| Formula | Symmetry | System | Method | Remark | Defect formation enthalpy ΔHf [eV] |
|---|---|---|---|---|---|
| In2PAs | P-4m2 | neutral In vacancy, 32-atom cell, from the pure elements | PBE | - | 3.73 |
| AlGa3N4 | P3m1 | neutral Al vacancy, 32-atom cell, from the pure elements | TPSS | doubtful: it includes the strain energy of another functional's geometry | 8.71 |
| Hf3ZrTi2N6 | P2/m | neutral C interstitial, 24-atom cell, from the pure elements | PET-OMAD-S (machine-learned potential) | - | 4.36 |
| TiWAl6 | C2/m | neutral Ti-on-Al antisite (next to 8 Al, 2 Ti and 2 W), 24-atom cell, from the pure elements | SCAN | doubtful: it includes the strain energy of another functional's geometry | -0.10 |
| Hf2CN | R-3m | neutral Hf vacancy, 28-atom cell, from the pure elements | PBE | doubtful: it includes the strain energy of another functional's geometry | 4.83 |
| γ-Si3N4 | Fd-3m | neutral Si vacancy (4-fold site), 28-atom cell, Si-rich | PBE+D4 | doubtful: it includes the strain energy of another functional's geometry | 10.23 |
| simple cubic germanium | - | neutral Ge self-interstitial, 32-atom simulation cell, with respect to the elemental phases | PET-MAD-S 1.6 (machine-learned potential) | - | 1.07 |
| Si₂N₂O (disilicon dinitride oxide) | Cmc2₁ | neutral Si self-interstitial, 40-atom simulation cell, with respect to the elemental phases | r2SCAN | - | 5.95 |
| Mo3ReS8 | Pmm2 | neutral Mo vacancy (site 3 of 3), 24-atom cell, from the pure elements | TPSS | doubtful: it includes the strain energy of another functional's geometry | 6.44 |
| TaNbC | P3m1 | neutral missing Nb atom, 27-atom simulation cell, with respect to the elemental phases | SevenNet-l3i5 (machine-learned potential) | - | 4.17 |
| Nb₃Ir | Pm3̄n | neutral Ir on the Nb site, 32-atom supercell, Nb-rich conditions | PET-OMAD-S (machine-learned potential) | - | 1.51 |
| theta-aluminum(III) oxide | - | neutral missing O atom (site 3 of 3), 30-atom supercell, Al-rich conditions | PET-OMat-S (machine-learned potential) | - | 1.73 |